Simulation summary

CdBO<sub>2</sub>(OH) [P2<sub>1</sub>/c] by DFT-r2SCAN -> average Bader volume of Cd 14.4 Å³, average Bader volume of H 1.3 Å³, average Bader volume of B 1.6 Å³, average Bader volume of O 14.5 Å³
Zn<sub>2</sub>CoCl<sub>6</sub> [C2/c] by r2SCAN+U+rVV10 -> average Bader volume of Zn 12.3 Å³, average Bader volume of Co 12.7 Å³, average Bader volume of Cl 30.6 Å³
TaWPd<sub>6</sub> [Pmm2] by DFT-r2SCAN -> average Bader volume of Ta 12.8 Å³, average Bader volume of W 14.2 Å³, average Bader volume of Pd 15.5 Å³
V3Ir7 [C2/m] by DFT-r2SCAN -> average Bader volume of V 8.6 Å³, average Bader volume of Ir 16.0 Å³
C<sub>6</sub>H<sub>11</sub>O<sub>5</sub>N [P1] by r2SCAN+rVV10 -> average Bader volume of C 6.3 Å³, average Bader volume of H 4.1 Å³, average Bader volume of O 16.3 Å³, average Bader volume of N 10.7 Å³
LaVGe<sub>3</sub> [P6<sub>3</sub>/mmc] by DFT-r2SCAN -> average Bader volume of La 21.1 Å³, average Bader volume of V 12.0 Å³, average Bader volume of Ge 21.9 Å³
Ac<sub>4</sub>Ti<sub>4</sub>O<sub>11</sub> [Pm] by r2SCAN+U -> average Bader volume of Ac 21.2 Å³, average Bader volume of Ti 9.7 Å³, average Bader volume of O 12.6 Å³
LiAgRhF5 [C2/c] by DFT-r2SCAN -> average Bader volume of Li 3.0 Å³, average Bader volume of Ag 19.7 Å³, average Bader volume of Rh 11.9 Å³, average Bader volume of F 13.8 Å³
BaAuVTe<sub>3</sub> [P2<sub>1</sub>/m] by r2SCAN+rVV10 -> average Bader volume of Ba 27.8 Å³, average Bader volume of Au 22.9 Å³, average Bader volume of V 13.0 Å³, average Bader volume of Te 37.9 Å³
Sr<sub>2</sub>Rh<sub>4</sub>AgSb<sub>3</sub> [P-4m2] by DFT-r2SCAN -> average Bader volume of Sr 18.4 Å³, average Bader volume of Rh 22.0 Å³, average Bader volume of Ag 19.3 Å³, average Bader volume of Sb 23.8 Å³
ordered Mg<sub>0.25</sub>Zn<sub>0.75</sub>F<sub>2</sub> [Cm] by DFT-r2SCAN -> average Bader volume of Mg 4.6 Å³, average Bader volume of Zn 9.1 Å³, average Bader volume of F 14.9 Å³
MoIr<sub>2</sub> [Cmcm] by DFT-r2SCAN -> average Bader volume of Mo 12.0 Å³, average Bader volume of Ir 15.8 Å³